Simulation summary

Compound, System, Theory, Remark, Result
aqueous scission of the indium–oxygen bond in In(OH)2(H2O)-OIn(OH)2(H2O) (a molecular model for In2O3) by HF in the presence of H3O⁺, "3 further explicit waters, etchant at 1 mol/L, its parts already together, a path on which the metal first binds the new group", ωB97M-V/SMD//B3LYP-D4, "this method missed its lab check; the change with temperature is unreliable; the metal has fewer neighbors than in many solids, so may react far more easily than its film; the metal may hold too few waters; ωB97M-V's barriers on metals are below measured ones; forms with a further bridge, which can be much lower, were left out", "free energy of activation ΔG_act (80 °C, max. rise from reactants or any prior minimum) 66.2 kJ/mol; decadic logarithm of the Eyring–Polanyi rate per bond in s⁻¹ at 80 °C with the pre-formed etchant complex at 1 mol dm⁻³ 3.1"
the aqueous cleavage of the Ge-Si bond of Ge(OH)2F-SiH3 (a cluster model of SiGe) by OH⁻, "3 further explicit waters, etchant at 1 mol/L, associative path", ωB97M-V/SMD//B3LYP-D4, this method missed its lab check; the change with temperature is unreliable; ωB97M-V's barriers for Ge and SiGe are far above those from measured etch rates, "free energy of activation ΔG_act (80 °C, max. rise from reactants or any prior minimum) 116.4 kJ/mol; log10(k_Eyring/s⁻¹) per bond at 80 °C with 1 mol/L etchant -4.3"